Calculations on Pb<sub>6</sub>Te<sub>3</sub>SeS<sub>2</sub> [Pmmm] with DFT-PBEsol (remark: doubtful: the cell and its end members may not have kept one structure) yield a formation energy referenced to the Pmmm phases of Pb<sub>2</sub>TeSe and Pb<sub>2</sub>TeS of 7.337 meV atom⁻¹.